At the LAK ΔSCF on r2SCAN geometries level, a Zn atom (neighbours O at 1.94, 2.01, 2.05 and 2.06 Å; nearest metal Zn at 2.99 Å) in amorphous multicomponent oxide with In, Ga and Zn cations in a mole ratio of 1:2:1 (quenched, defect-free, sample ID 2) (remark: not checked against measurements; a learned potential made the glass) shows an EB(Zn 2p) − ⟨EB(Zn 2p, defect-free film)⟩ of 0.22 eV.

At the r2SCAN+rVV10 level, atomic F adsorbed on a free monolayer of MoS2 (coverage 0.72 per nm²) shows a net Bader charge of the adsorbate of -0.53 e, an adsorption-induced vacuum level shift of 0.27 eV and an unsigned net spin moment of the adsorbate by Hirshfeld population analysis of 0.27 μ_B.

According to ωB97X-D3(BJ), gaseous InMe3(NH3)⁺ (doublet, cation of: amminetrimethylindium) has a largest carbon–indium–nitrogen bond angle of 100 deg.

According to optB88-vdW on rev-vdW-DF2 geometries, an ordered monolayer of the thiol C7H8S (R-SH → RS* + ½ H2, R = benzyl) on adsorbate-free Cu(111) surface (molecules packed at 5.21 per nm², 2 to a cell) (remark: not checked against measurements; noisy by about 0.05 eV) has a bare-surface work function Φ0 of 5.08 eV.

According to ωB97M-V//ωB97X-D3(BJ), the dissociation of gas-phase NiClBr⁺ into NiCl⁺ and Br (remark: not checked against measurements; a ground state's spin is unsure) has a dissociation energy D_0 of 1.56 eV.

At the B2GP-PLYP-D3(BJ)//ωB97X-D3(BJ) level, gaseous NHBr (name: bromohydridonitrogen) (remark: not checked against measurements) shows a vertical IP of 10.29 eV, a vertical electron affinity (VEA) of 1.22 eV, an adiabatic electron affinity (anion is a weakly bound complex of fragments) of 1.65 eV and an anion VDE (anion is a weakly bound complex of fragments) of 3.77 eV.

According to transition-state theory with Eckart tunneling on ωB97M-V//ωB97X-D3(BJ), the gas-phase protolysis CoCp(CO)2 + HCOOH → Co(HCOO)(CO)2 + CpH (remark: this method missed its lab check on rates; needs a change of spin, so may be far slower) has a log10 of the high-pressure-limit rate constant (cm³ molecule⁻¹ s⁻¹) for the triplet pathway at 100 °C of -21.0, a log10 of the high-pressure-limit rate constant (cm³ molecule⁻¹ s⁻¹) for the triplet pathway at 200 °C of -19.4, a log10 of the high-pressure-limit rate constant (cm³ molecule⁻¹ s⁻¹) for the triplet pathway at 300 °C of -18.4 and a log10 of the high-pressure-limit rate constant (cm³ molecule⁻¹ s⁻¹) for the triplet pathway at 400 °C of -17.6.

According to rev-vdW-DF2, SiHBr3 adsorbed on the Si-terminated NbSi2(10-12) surface (remark: this method missed its lab check; some starts fell apart, so it may be short-lived) has an E_ads (negative if bound) of -0.47 eV and an E_f [HBr(g)/SiH4(g)/H2(g) reference] of -2.77 eV.

According to ωB97X-D3(BJ), gaseous Nb(O)H3⁺ (doublet, rearranged, cation of: trihydridooxoniobium) has a zero-point energy EZP of 0.679 eV, a smallest harmonic wavenumber of 310 1/cm and a highest ν_harm of 3745 1/cm.

At the HSE06 (partly with r2SCAN force constants) + T-matrix and Boltzmann transport level, Sb on the C site (SbC) in beta-SiC (net charge +1 per defect, number density 1 x 10^20/cm^3, scattering by free charge carriers excluded) (remark: the same calculation in r2SCAN missed its lab check on dopants that give free carriers; the defect's scattering is probably a little low) shows a mode-averaged phonon-defect scattering rate at 2 THz with only the interatomic force constants (IFCs) perturbed of 0.080 ns⁻¹, a mode-averaged phonon-defect scattering rate at 3 THz with only the interatomic force constants (IFCs) perturbed of 0.46 ns⁻¹, a mode-averaged phonon-defect scattering rate at 4 THz with only the interatomic force constants (IFCs) perturbed of 1.9 ns⁻¹, a mode-averaged phonon-defect scattering rate at 6 THz with only the interatomic force constants (IFCs) perturbed of 18 ns⁻¹, a mode-averaged phonon-defect scattering rate at 8 THz with only the interatomic force constants (IFCs) perturbed of 170 ns⁻¹ and a mode-averaged phonon-defect scattering rate at 12 THz with only the interatomic force constants (IFCs) perturbed of 91 ns⁻¹.

At the r2SCAN meta-GGA level, a Zn atom (neighbours O at 1.88, 1.93 and 2.04 Å; H at 1.74 Å; nearest metal Zn at 2.96 Å; 1.74 Å from the defect) at interstitial H (charge 0; as H on metal; nearest metals Zn at 1.7 Å, Zn at 1.7 Å, Ga at 2.8 Å, Zn at 2.8 Å and Zn at 3.1 Å) in amorphous multicomponent oxide with In, Ga and Zn cations in a mole ratio of 1:3:6 (remark: a learned potential made the glass; the structure isn't a minimum in HSE06; this form is never the stable one in HSE06) shows a Ns↑ − Ns↓ in the atom's PAW sphere of -0.013 electrons, a np↑ − np↓ within the atomic PAW sphere of 0.009 electrons and a nd↑ − nd↓ in the atom's PAW sphere of 0.075 electrons.

According to B2GP-PLYP-D3(BJ)//ωB97X-D3(BJ), the gas-phase dissociative ionization e⁻ + thd → (CH3)3CCCHC(O)C(CH3)3 + O⁺ + 2 e⁻ (parent molecule: the neutral radical of the 2,2,6,6-tetramethyl-3,5-heptanedionato ligand) (remark: not checked against measurements) has a minimum energy thermochemically required for the reaction at 0 K of 18.86 eV.

At the r2SCAN meta-GGA level, an O atom (bonded to 1 In, 1 Ga and 1 Zn at 1.81 to 2.09 Å) in amorphous multicomponent oxide with In, Ga and Zn cations in a mole ratio of 3:1:2 (quenched, defect-free, sample ID 6) (remark: such values missed their lab check; a learned potential made the glass) shows a ¹⁷O QCC (C_Q) of 4.80 MHz and an EFG tensor asymmetry of 0.77.

According to ωB97M-V/SMD//B3LYP-D4, the third transition state in the aqueous cleavage of the Si-Si bond of Si(OSiH3)(SiH3)(OH)-SiH3 (a cluster model of silicon with oxygen) by OH⁻ (3 further explicit waters, etchant at 1 mol/L, associative path; at this point: H transfer) has a q_IAO(central Si) of 1.51 e and a charge of the departing Si atom in the intrinsic atomic orbital basis of -0.04 e.

At the DFT-LDA level, indium-doped wurtzite GaN (16.7% of cation sites) ((0001) growth plane, -1% biaxial strain, one quasi-random Ga40In8N48 simulation cell, free of domain walls) (remark: not checked against measurements) shows a stiffness tensor element c11 of 349 GPa, a stiffness tensor element c12 of 148 GPa, a stiffness tensor element c13 of 107 GPa, a stiffness tensor element c33 of 390 GPa and a stiffness tensor element c44 of 84 GPa.

At the DFT (PBEsol) level, Ga-doped m-Hf0.5Zr0.5O2 (P21/c), 6.25 cat% Ga, with 1.56% compensating O vacancies (polar-phase (001) in-plane lattice, ε∥ = -3%, this phase in its lowest-energy epitaxial orientation, single quasirandom Hf15Zr15Ga2O63 supercell) (remark: not checked against measurements) shows a shortest cell edge in the pseudocubic setting of 4.872 Å, a median of the three pseudocubic lattice parameters of 5.078 Å and a longest pseudocubic axis of 5.399 Å.

At the rev-vdW-DF2 level, the reaction of adsorbed SiH4 with adsorbed F to form adsorbed SiH3 and adsorbed HF on the Si-terminated (111) surface of TiSi2 in the C54 structure (remark: not checked against measurements; a pose with a barely broken bond is lower) shows a reaction energy E_rxn, non-interacting separate adsorbates of 0.72 eV.

At the r2SCAN on r2SCAN+rVV10 geometries level, a surface Ga atom (bonded to 3 O, and to Cl of the adsorbate; 1.2 Å below the adsorbate-free surface's top heavy atom) beside intact adsorbed TaCl5 on clean a-InGaZnO4 slab (surface coverage 0.86 nm⁻²) (remark: one small patch, and a learned potential made the glass; partly dissociated, with a bond stretched by over 18%; a bond of the surface opens) shows an atoms-in-molecules (AIM) charge on Ga in the ground state of 1.85 e and a Bader charge on Ga in the core-hole state, including the charge of the hole of 2.21 e.

According to rev-vdW-DF2, CHCOH/Ru(10-15) (remark: this method missed its lab check) has an E_ads (negative if bound) of -3.85 eV and an E_f [CH4(g)/H2O(g)/H2(g) reference] of 1.65 eV.

At the RPBE//r2SCAN+rVV10 level, the reaction O(surface) + 2 HCl(g) → 2 Cl(surface) + H2O(g) on initially bare monoclinic ZrO2(-111), after replacing 1.5 O per nm² by 2 Cl each (1.33 nm² cell) (remark: not checked against measurements) shows an avg. reaction energy, zero to current coverage of -1.26 eV and a coverage-averaged reaction energy, 0.8 nm⁻² → this coverage of -1.15 eV.

According to DD-PBE0 on HSE06 geometries, a Cl substitutional (ClC) in diamond (C) (charge 0, spin 3/2, about C2v symmetry, nucleus: Cl with 4 C at 1.72 to 2.05 Å, part of the defect, 2.05 Å from the atom with the most spin) (remark: the ground state is unsure) has a ³⁵Cl NQCC of -55.7 MHz and a N↑ − N↓ in the atom's Voronoi cell of 0.573 electrons.

According to DFT-LDA, the α-PbO2 form of TiO2 co-doped on the Ti sublattice with 1 B and 1 Ta per 8 formula units (lowest in energy of the arrangements tried, cell shape and volume relaxed) (remark: the same calculation in r2SCAN+rVV10 missed its lab check; these methods wrongly put other TiO2 phases below rutile; the α-PbO2-type cell's phonons weren't tested) has a total energy with respect to the rutile phase of -1.7 meV per formula unit.

According to LAK on r2SCAN geometries, interstitial H (charge 0; as a hydroxyl; nearest metals Ga at 2.4 Å, Ga at 2.6 Å, Ga at 2.6 Å, Ga at 3.2 Å and Ga at 3.2 Å) in amorphous Ga2O3 (remark: not checked against measurements; a learned potential made the glass; this form is never the stable one in HSE06) has a standard deviation σ of the entire In, Ga and H hyperfine pattern in ESR of 99.0 mT, an rms width of the whole ESR spectrum from In, Ga and H hyperfine coupling with the dominant nucleus omitted of 10.6 mT and a spin participation ratio (as a fraction of a cell of about 180 atoms) of 0.028.

At the r2SCAN-D4//PBE0-D3(BJ) level, the gas-phase reaction Sn(nPr)4 → SnH(nPr)3 + propene (remark: not checked against measurements) shows a Δ‡H at 298 K (one step) of 277.7 kJ/mol.